First-principles data

compound	case	theory	remark	log10 D$_{defect}$ (cm²/s) at 300 °C, ⊥ [010]
the Pd vacancy on Si-terminated MnP-type PdSi(100)	ideal cut	PBEsol + transition-state theory with r2SCAN vibrations	the same calculation in r2SCAN missed its lab check on pure metals' adatoms; its lowest form is Si vacancy plus Si on Pd's site; another, rearranged cut of this plane is lower; this ideal face wouldn't be stable in equilibrium	-12.3